Er5Ni2In (I4/mcm) by r2SCAN meta-GGA -> density 9.38 g/cm³, energy above competing phases 29 meV/atom, states at Fermi level 0.92 per eV per atom
Tl3Pb (P63/mmc) by r2SCAN meta-GGA -> density 11.17 g/cm³, energy above competing phases 17 meV/atom, cohesive energy 2.25 eV/atom, states at Fermi level 0.53 per eV per atom